Calculated properties

Ti₂AlC MAX phase (space group P6₃/mmc), uniaxial strain ∥ [11̄00]: -3%, transverse dimensions constant
functional: MS-PBEl
DOS within ~0.2 eV of EF: 0.357 states/eV per atom
energy difference ΔE with respect to the unstrained lattice: 13.15 meV/atom
uniaxial stress (tension positive): -10.14 GPa

ordered Ta₀.₁Nb₀.₉ (space group P4/mmm), under biaxial strain of +2% in the (001) plane, other dimensions fixed
functional: r2SCAN meta-GGA
mean distance to the closest neighbouring atom: 2.894 Å
min. Nb–1NN distance: 2.889 Å
first-shell Nb bond distance (max.): 2.901 Å